* TiRuAl5 (P4/mmm, #123), (001) biaxial strain, ε = -2%: HSE density of states within about 0.2 eV of the Fermi level 0.257 states/eV per atom
* Ni3Co2 (C2/c, #15): DFT-LDA density of states within about 0.2 eV of the Fermi level 1.141 states/eV per atom, spin polarisation near the Fermi level -70.88 %, largest spin moment on one atom 1.759 μB
* ordered CaAuGa1.5Al0.5 (Cm, #8), 4 GPa: optB86b-vdW density of states within about 0.2 eV of the Fermi level 0.299 states/eV per atom
* Y2Ni4AlGe3 (P-4m2, #115), +3% [100] uniaxial strain: vdW-DF-cx density of states within about 0.2 eV of the Fermi level 0.608 states/eV per atom
* ordered W0.5Mo0.5PSb (Cm, #8), (001) biaxial strain, ε = -2.4%: r²SCAN density of states within about 0.2 eV of the Fermi level 0.179 states/eV per atom, energy relative to the unstrained cell 19.40 meV/atom, mean in-plane stress, positive in tension -7.419 GPa
* RuCu3Al3 (R3m, #160): WC density of states within about 0.2 eV of the Fermi level 0.508 states/eV per atom
* Ti3Fe4Sn (P4/mmm, #123), using the Ti3Fe4Ga cell parameters: HSE density of states within about 0.2 eV of the Fermi level 0.070 states/eV per atom
* chromium gallium carbide MAX phase, -3% biaxial strain parallel to (0001), zero out-of-plane strain: optPBE-vdW density of states within about 0.2 eV of the Fermi level 0.744 states/eV per atom, energy relative to the unstrained cell 26.85 meV/atom, mean in-plane stress, positive in tension -13.94 GPa
* LiRu2P (Cmcm, #63): DFT-LDA density of states within about 0.2 eV of the Fermi level 0.382 states/eV per atom
* Mg3Y4Ga (P4/mmm, #123), (001) biaxial strain, ε = +4.5%: AM05 density of states within about 0.2 eV of the Fermi level 1.092 states/eV per atom
* anti-ThCr2Si2-type Dy2BiO2, 10 GPa: GGA-PBEsol density of states within about 0.2 eV of the Fermi level 2.692 states/eV per atom, spin polarisation near the Fermi level -95.52 %, largest spin moment on one atom 4.769 μB
* NbMn2Te6 (C2/m, #12), +1.6% biaxial strain parallel to (010), zero out-of-plane strain: rVV10 density of states within about 0.2 eV of the Fermi level 0.506 states/eV per atom, spin polarisation near the Fermi level -36.84 %, largest spin moment on one atom 2.686 μB, energy relative to the unstrained cell 2.806 meV/atom, mean in-plane stress, positive in tension 0.968 GPa
* Sc4ZrN5 (I4/m, #87), using the Y4ZrN5 cell parameters: r²SCAN+SOC density of states within about 0.2 eV of the Fermi level 0.180 states/eV per atom
* Ru2Ge (P-62m, #189): SCAN+rVV10 density of states within about 0.2 eV of the Fermi level 0.691 states/eV per atom
* copper indium diselenide (CuInSe2) (R-3m, #166), (0001) biaxial strain, ε = +3%: r²SCAN density of states within about 0.2 eV of the Fermi level 0.452 states/eV per atom, mean Fermi velocity 4.087 10⁵ m/s, energy relative to the unstrained cell 14.32 meV/atom, mean in-plane stress, positive in tension 3.656 GPa
* CaIn2Pb (P4/mmm, #123): r²SCAN density of states within about 0.2 eV of the Fermi level 0.413 states/eV per atom, mean Fermi velocity 8.446 10⁵ m/s, shear modulus (Hill average) 17.92 GPa, Young's modulus (Hill average) 47.15 GPa, elastic constant C11 63.78 GPa, elastic constant C12 31.41 GPa